Calculated properties

Compound & Space group & Case & Theory & Result \\
\hline
rock-salt indium monoantimonide & - & - & PBEsol+D3(BJ) & electronic DOS in a window of about ±0.2 eV centered on the Fermi energy 0.582 states/eV per atom; mean carrier speed at the Fermi energy 10.32 10⁵ m/s \\
orthorhombic GdCoNi₄ & Cmmm & uniaxially strained by +1.5% along [100] & WC & electronic DOS in a window of about ±0.2 eV centered on the Fermi energy 1.199 states/eV per atom; spin polarisation in the vicinity of the Fermi level -52.36 %; largest atomic spin magnetic moment 6.853 μB \\